Calculated properties

r2SCAN+rVV10 run on MgS2 (Pnnm) finished: largest principal effective mass of holes = 7.08 m₀, energy separation to the next band at the valence band maximum = 0.02 eV, smallest vertical gap to the next band up among states near the conduction band edge = 0.00 eV, closest approach in energy of the top valence band to the next lower band around the VBM = 0.00 eV
r²SCAN run on cesium tetratellurite (R3m, rhombohedral) finished: formation energy per atom = -1.17 eV/atom